DFT results

Task: estimate the HSE06 result for the (100) surface of NbSn2 [I4/mmm] (5.4 Å film).
Answer: calculated E<sub>g</sub> 0.0 eV
When bulk NbSn2 (Fddd) is measured, the band gap is 0 eV (a metal, no gap).

Task: estimate the r2SCAN+rVV10 result for the (110) surface of Hf3Zn2In [P4/mmm] (8.5 Å film).
Answer: calculated E<sub>g</sub> 0.0 eV

Q: What does r²SCAN give for a (11-20) slab of Ga1 Ge1 Sb1 [#166] (d<sub>slab</sub> = 8.4 Å)?
A: The calculated E<sub>g</sub> is 0.0 eV.

Task: estimate the HSE06 result for a (100) slab of intermetallic Ta<sub>4</sub>FeCo [#97] (d<sub>slab</sub> = 9.0 Å).
Answer: calculated E<sub>g</sub> 0.0 eV

Q: What does HISS+SOC give for the (001) surface of Tl2HgGeTe4 [I-42m] (10.5 Å film)?
A: The calculated E<sub>g</sub> is 0.0 eV.

Task: estimate the PBEsol result for a (11-20) slab of intermetallic Au<sub>2</sub>InSn [#160] (d<sub>slab</sub> = 5.9 Å).
Answer: calculated E<sub>g</sub> 0.0 eV

Q: What does HSE06 give for SrLaGaO4 [I4mm]?
A: The calculated E<sub>g</sub> is 4.8 eV.

Task: estimate the r²SCAN result for a (100) slab of Al5 As1 P2 Sb2 [#44] (d<sub>slab</sub> = 4.1 Å).
Answer: calculated E<sub>g</sub> 2.2 eV

Q: What does HSE06 give for a (11-20) slab of Pb3 S2 Se3 Sn2 [#160] (d<sub>slab</sub> = 6.3 Å) (remark: doubtful: the cells may differ in a second way, such as a distortion that only some of them made, so their differences needn't come from the stated change)?
A: The calculated E<sub>g</sub> is 0.9 eV.

Task: estimate the PBEsol result for the (010) surface of GdRu2B2 [Fddd] (4.4 Å film).
Answer: calculated E<sub>g</sub> 0.0 eV

Task: estimate the DD-r2SCANH result for anti-Ruddlesden–Popper Ca<sub>4</sub>As<sub>2</sub>O [#139].
Answer: calculated E<sub>g</sub> 2.2 eV

Task: estimate the LDA result for a (010) slab of double perovskite Ca<sub>2</sub>FeReO<sub>6</sub> (d<sub>slab</sub> = 11.1 Å) (remark: doubtful: the gap is so narrow that the bands may be crossed or inverted).
Answer: calculated E<sub>g</sub> 0.1 eV
In experiments on bulk Ca2FeReO6 (monoclinic double perovskite, P21/c), the band gap is 0.05 eV (approximate, below 150 K, photoelectron spectroscopy).